Simulation summary

When a LiAsSe2(110) slab in C2/m, #12 (film 16.2 angstroms in thickness) is calculated with PET-OMAD-S (machine-learned potential), the surface energy is 0.16 J/m2.

We ran DFT (r2SCAN) on a MgGeN2(11-20) slab in R3m, #160 (film 8.0 angstroms in thickness) and found that its surface energy is 1.34 J/m2.

When a GaSb(110) slab (film 8.8 angstroms in thickness) is calculated with PBE+D3(BJ) (remark: doubtful: it includes the strain energy of another functional's geometry), the surface energy is 0.64 J/m2.

When the (001) surface of KSbO2 in C2/c (4.6 Å film) is calculated with DFT-PBEsol, the surface energy is 0.31 J/m2.

We ran revPBE+D3(BJ) on a LuIn3(111) slab in Pm-3m, #221 (film 10.4 angstroms in thickness) (remark: doubtful: it includes the strain energy of another functional's geometry) and found that its surface energy is 1.14 J/m2.

We ran SevenNet-0 (machine-learned potential) on an In4GaAs2Bi3(100) slab in I-4m2, #119 (film 4.6 angstroms in thickness) and found that its surface energy is 0.27 J/m2.

We ran DFT (LDA) on a monoclinic HfO2(001) slab in P21/c, #14 (film 5.2 angstroms in thickness) (remark: doubtful: it includes the strain energy of another functional's geometry) and found that its surface energy is 1.71 J/m2.

When an alpha-PbO2-type GeO2(100) slab (film 4.4 angstroms in thickness) is calculated with rigid-ion Morse (force field), the surface energy is 2.71 J/m2.

We ran DFT-PBEsol on a SrBiO2Cl(100) slab in Cmcm, #63 (film 5.7 angstroms in thickness) and found that its surface energy is 0.79 J/m2.

When a MnP-type PtGe(001) slab (film 6.2 angstroms in thickness) is calculated with DFT-PBE, the surface energy is 1.02 J/m2.

We ran PET-OMat-S (machine-learned potential) on a MnAuZn2(110) slab in P4/mmm, #123 (film 7.8 angstroms in thickness) and found that its surface energy is 1.11 J/m2.

We ran PET-OMat-S (machine-learned potential) on a PbGeCSi(11-20) slab in R3m, #160 (film 3.9 angstroms in thickness) and found that its surface energy is 0.75 J/m2.

When a CoFe(001) slab in Cmme, #67 (film 7.9 angstroms in thickness) is calculated with MEAM (force field), the surface energy is 2.41 J/m2.

When a rhombohedral LiNbO3(11-20) slab in R3c, #161 (film 10.3 angstroms in thickness) is calculated with DFT (r2SCAN), the surface energy is 1.20 J/m2.

When an In3PSb2(010) slab in Imm2, #44 (film 13.4 angstroms in thickness) is calculated with PBE+D3(BJ) (remark: doubtful: it includes the strain energy of another functional's geometry), the surface energy is 0.53 J/m2.

We ran PET-OMat-S (machine-learned potential) on a HfCoNiSi2(100) slab in I-4m2, #119 (film 3.7 angstroms in thickness) and found that its surface energy is 2.06 J/m2.